{"compound": "Li2GeAs", "space_group": "R-3m", "method": "DFT (r2SCAN)", "net magnetic moment [μB/atom]": 0.00}
{"compound": "Pt2HoGe2", "space_group": "P4/nmm", "method": "DFT (PBE)", "remark": "4f moments left out", "net magnetic moment [μB/atom]": 0.00}
{"compound": "Tc2TiO6", "space_group": "P-31m", "method": "r²SCAN+U", "net magnetic moment [μB/atom]": 0.00}
{"compound": "RhFeNa2O4", "space_group": "R-3m", "method": "r²SCAN+U", "remark": "the magnetic order is undecided", "net magnetic moment [μB/atom]": 0.62}